DFT results

Task: estimate the r2SCAN result for a Zn atom (bonded to 4 O; to 5 O without the defect; 2.24 Å from the defect) at an O vacancy holding one H (charge +1; as H on metal; the missing O was bonded to 2 In and 1 Zn; nearest metals In at 2.0 Å, In at 2.1 Å, Zn at 2.2 Å, Zn at 3.1 Å and Ga at 3.2 Å) in low-density amorphous InGaZnO4 (5.24 g/cm³) (remark: not checked against measurements; a learned potential made the glass; without the cell's charged background, about 0.2 eV higher per unit of positive charge; with the core hole its sign may differ).
Answer: initial-state Zn 1s binding-energy shift (relative to its element's mean in the defect-free film) 0.15 eV and initial-state Zn 1s binding-energy shift (relative to the same atom without the defect) 0.60 eV